Computed values

Crystal & Symmetry & Case & Method & Remark & Result \\
\hline
HZn$_2$BO$_4$ & P2$_1$ & neutral O monovacancy (VO) (site 4 of 4), 32-atom supercell, elemental reference states & SOGGA & doubtful: it includes the strain energy of another functional's geometry & formation energy E$_f$ 5.0 eV \\
BaPbCl$_4$ (barium lead chloride) & P4/mmm & (101)-oriented surface, d$_{slab}$ = 12.2 Å & optB88-vdW & - & surface formation energy 0.3 J/m² \\
In7GaSe8 & - & sheet & r²SCAN & doubtful & ionisation energy 6.2 eV \\
intermetallic HfPtGa$_6$ & R$\bar{3}$m & - & HSE06 & - & electronic DOS in a window of about ±0.4 eV centered on the Fermi energy 0.247 states/eV per atom; isotropic shear modulus μ (Hill approximation) 48.86 GPa; isotropic Young's modulus in the Voigt–Reuss–Hill (VRH) scheme 125.3 GPa; second-order elastic constant C$_{11}$ 227.0 GPa; second-order elastic constant C$_{12}$ 65.51 GPa; second-order elastic constant C$_{13}$ 57.69 GPa \\
intermetallic RbNa$_2$Bi & Pmmn & - & r²SCAN & - & formation energy -0.5 eV per atom \\
VNi2Zn & Cmmm & - & PBEsol & - & V/N 11 Å3/atom \\
BSi$_2$P (110) surface & I$\bar{4}$2d & d$_{slab}$ = 15.8 Å & r²SCAN & - & surface formation energy 1.9 J/m² \\
intermetallic TaNiAl$_2$ & P4/mmm & - & PBEsol+DMFT & - & calculated band-gap energy 0.0 eV \\
Hg$_3$ZnS$_2$Se$_2$ & Pmm2 & neutral Zn monovacancy (VZn), 32-atom supercell, elemental reference states & HSE06 & doubtful: it includes the strain energy of another functional's geometry & formation energy E$_f$ 4.1 eV \\
MnP-type RhSb & - & - & HSEsol & - & electronic DOS in a window of about ±0.2 eV centered on the Fermi energy 0.299 states/eV per atom \\
D019 WIr3 & P63/mmc & - & PBEsol & - & formation energy -0.4 eV per atom \\
ScAlN2 & R3m & neutral Sc vacancy (site 1 of 2), 32-atom cell & HSE06 & - & calculated widest band gap in the vicinity of the Fermi level 1.363 eV; calculated electronic gap between occupied and empty levels 1.232 eV; net μ$_{spin}$ per cell 3 μ_B; largest atomic spin magnetic moment 0.680 μ_B \\
YZrB$_4$ (yttrium zirconium boride) & P6/mmm & - & PET-MAD-S 1.6 (machine-learned potential) & - & formation energy -0.9 eV per atom \\
Pt$_2$Si (platinum silicide) & P31m & Ir on the Pt site (IrPt) (11-fold site), 1 out of 18 & HSE06 & - & energy of substitution 0.7 eV \\
LuCuO$_2$ (lutetium copper oxide) & P6$_3$/mmc & Hf on the Lu site (HfLu), 1 out of 8 & r²SCAN+D3(BJ)-ATM & - & energy of substitution 2.1 eV \\
Ta$_3$V$_2$N$_5$ (tantalum vanadium nitride) & P$\bar{6}$m2 & - & r²SCAN & - & electronic DOS in a window of about ±0.4 eV centered on the Fermi energy 0.095 states/eV per atom \\
MgTiN2 & R-3m & (11-20) surface, 13.5 Å film & HSE06 & - & electron affinity χ 2.9 eV \\
In$_2$Ga$_3$N$_3$As$_2$ (010) surface & Cm & d$_{slab}$ = 3.6 Å & r²SCAN & - & electron affinity χ 3.5 eV \\
PbCdBr$_2$I$_2$ & C2/m & two-dimensional (2D) nanosheet, 2 ML & LDA & - & ionisation energy 6.6 eV \\
LiReO3 & R3c & (11-20) surface, 5.1 Å film & AM05 & doubtful: it includes the strain energy of another functional's geometry & surface formation energy 1.3 J/m² \\
SrPuO$_4$ (strontium plutonium oxide) & R$\bar{3}$m & (11$\bar{2}$0)-oriented surface, d$_{slab}$ = 7.8 Å & r²SCAN & doubtful: it includes the strain energy of another functional's geometry & surface formation energy 0.6 J/m² \\
BaYCuNiO$_5$ & P4mm & Ag on the Cu site (AgCu), 1 out of 4 & PBEsol & doubtful & energy of substitution 1.7 eV \\
intermetallic TiTa (100) surface & P4/nmm & d$_{slab}$ = 14.7 Å & EAM (force field) & - & surface formation energy 1.9 J/m² \\
NbIr4Al5 & P4/mmm & (110) surface, 8.4 Å film & r²SCAN+SOC & - & work function φ 4.8 eV \\